Simulation summary

Within SevenNet-l3i5 (machine-learned potential), orthorhombic InPt3 (Cmmm, No. 65) is found to have an energy difference ΔE with respect to the Pm-3m phase of 74.29 meV/atom.